r2SCAN+rVV10 run on F-terminated Si(100)-(2×1) (one F per dimer atom), etch step (*Si)2(*SiF)SiF + HF(g) → (*Si)2SiF2 + *SiHF (HF breaking the Si-Si dimer bond; biaxially strained by -2%), simulation cell of 1.14 nm² finished: zero-point correction to the activation barrier (from the adsorbed state) = -0.07 eV, zero-point correction to the transition-state energy (relative to the separated reactants) = -0.01 eV, zero-point correction to the adsorption energy before reaction = 0.06 eV, zero-point correction to the reaction energy (from the separated reactants to the product) = 0.05 eV
r2SCAN+rVV10 run on OH-terminated amorphous SiO₂ (4.1 OH nm⁻²), reaction O-H* + SiH(NMe2)3 → O-Si(NMe2)3* + H2 (first ligand exchange), in-plane supercell area of 1.45 nm² (remark: one patch of a glass that a learned potential made) finished: zero-point correction to the activation barrier (from the adsorbed state) = -0.12 eV, zero-point correction to the transition-state energy (relative to the separated reactants) = -0.11 eV, zero-point correction to the adsorption energy before reaction = 0.01 eV, zero-point correction to the reaction energy (from the separated reactants to the separated products) = -0.23 eV